Calculated properties

compound & system & method & remark & result \\
\hline
a-InZnO (In:Zn = 1:3) & O vacancy (charge +1; the missing O was bonded to 1 In and 3 Zn; nearest metals Zn at 1.9 Å, Zn at 1.9 Å, Zn at 2.5 Å, In at 2.6 Å and In at 3.3 Å) & HSE06 on r2SCAN geometries & not checked against measurements; a learned potential made the glass; it may ionize in a larger cell; this form is never the stable one in HSE06 & standard deviation of the whole ESR pattern from In, Ga and H hyperfine splittings 16.8 mT; standard deviation of the whole ESR pattern from In, Ga and H hyperfine splittings (without the nucleus that adds most) 13.0 mT; participation ratio of the spin (as a share of a cell of about 150 atoms) 0.078 \\
surface-bound SiH$_3$ on the mixed Co/Si-terminated (110) plane of CoSi$_2$ & surface cell area 1.21 nm² & RPBE//rev-vdW-DF2 & not checked against measurements & mean formation energy per adsorbate (6.6 per nm², against SiH4(g) and H2(g)) -0.15 eV; mean formation energy per adsorbate (7.4 per nm², against SiH4(g) and H2(g)) 0.06 eV; mean formation energy per adsorbate (8.2 per nm², against SiH4(g) and H2(g)) 0.21 eV; mean formation energy per adsorbate (9.9 per nm², against SiH4(g) and H2(g)) 0.58 eV \\
bare (-111)-oriented monoclinic ZrO$_2$ surface & etch step COF2(g) → COF (on 1 O and 1 Zr) + F (on 1 Zr) (COF2 breaking its C-F bond), 1.33 nm² surface cell & rev-vdW-DF2//r2SCAN+rVV10 & not checked against measurements & adsorption energy before reaction (negative if bound) -0.58 eV; reaction energy (from the separated reactants to the product) -2.74 eV \\
perovskite compound BaSnO$_3$ & coherently strained (001) film, biaxial ε$_∥$ = -3%, I4/mcm symmetry & PBEsol & not checked against measurements & calculated band gap 1.50 eV \\
amorphous indium gallium zinc oxide with an atomic ratio of In:Ga:Zn = 1:1:4 & Zn atom (neighbours O at 1.93, 1.94 and 1.97 Å; H at 1.70 and 1.83 Å; nearest metal Zn at 2.65 Å; 1.7 Å from the defect) at an O vacancy holding two H (charge +1; as two H on metals; the missing O was bonded to 1 In and 3 Zn; nearest metals Zn at 1.8 Å, Zn at 1.9 Å, Zn at 2.1 Å, In at 2.6 Å and Ga at 3.2 Å) & HSE06 on r2SCAN geometries & a learned potential made the glass; the isotropic part lacks core polarization; this form is never the stable one in HSE06 & isotropic ⁶⁷Zn hyperfine coupling -57.5 MHz; principal ⁶⁷Zn hyperfine value (smallest in size) -43.5 MHz; principal ⁶⁷Zn hyperfine value (middle in size) -56.3 MHz; principal ⁶⁷Zn hyperfine value (largest in size) -72.7 MHz \\
YAG (YAG) & $\mathrm{Ti_{Al}}$ center, site 16a, first coordination shell 6 × O, average site–O distance 1.92 Å & DD-RSH-CAM & - & distance from the Ti atom to its nearest neighbour, O (charge +1) 1.94 Å; displacement of the Ti atom from the lattice site (charge +1) 0.00 Å; distance from the Ti atom to its nearest neighbour, O (charge 0) 1.99 Å; displacement of the Ti atom from the lattice site (charge 0) 0.00 Å; distance from the Ti atom to its nearest neighbour, O (charge -1) 2.13 Å; displacement of the Ti atom from the lattice site (charge -1) 0.00 Å \\
amorphous Si3N4 with 4.3 NH2 and 4.3 NH per nm² & reaction N-H* + MoCl5 → N-MoCl4* + HCl at a full inhibitor layer of dichlorodimethylsilane (bound by SiMe2Cl2 + H* → SiC2H6Cl* + HCl; 2.6 per nm²), less one molecule per cell,, 1.16 nm² cell, gas at 10 Pa & transition-state theory on rev-vdW-DF2//r2SCAN+rVV10 & not checked against measurements; its edge-sharing tetrahedra may be unusually reactive; one patch of a glass that a learned potential made; the slab has a lower form; with estimated vibrations & log10 of the net rate per site in s⁻¹, ignoring competing reactions (250 °C) -2.5; log10 of the net rate per site in s⁻¹, ignoring competing reactions (400 °C) -2.4; log10 of the net rate per site in s⁻¹, ignoring competing reactions (550 °C) -2.3 \\
gaseous N,N'-diisopropyl-N'',N''-dimethylguanidine (Hguan) & N atom (bonded to 2 C), single molecule in vacuum & r2SCAN+rVV10 & - & shortest bond length N-C 1.28 Å; longest bond length N-C 1.45 Å \\